Computed values

Compound, Symmetry, Method, Mean atomic volume [Å3/atom]
Sc4GePSe2, No. 10, DFT-r2SCAN, 20
K4CrO4, P-1, r2SCAN+U, 18
C13H7ClN2O2, No. 2, r2SCAN+rVV10, 10
LaAuGe2, No. 63, DFT-r2SCAN, 22